Simulation summary

Crystal & Space group & experimental value & Method & Result \\
\hline
Ni$_2$Be$_5$ & P6/mmm & - & r2SCAN & modulus of elasticity in shear 98 GPa; modulus of elasticity in tension 244 GPa \\
MnFeScO4 & Imma, orthorhombic & - & r2SCAN & max. atomic moment 3.87 μB; saturation magnetization 0.00 T; energy of the lowest non-ferromagnetic order relative to the ferromagnetic state -214 meV per magnetic atom \\
AlPO$_4$ & I-4 & AlPO4 (phase not stated): optical gap = 8.1 eV & G0W0 with the Bethe-Salpeter equation (from r²SCAN) & theoretical G0W0+BSE optical gap 8.30 eV; lowest G₀W₀-BSE excitation energy at Q = 0 8.30 eV; theoretical E$_b$ of the optical-gap exciton 1.47 eV \\
NaYMo$_2$O$_8$ & P422 & - & r2SCAN & volume 12.5 A^3/atom \\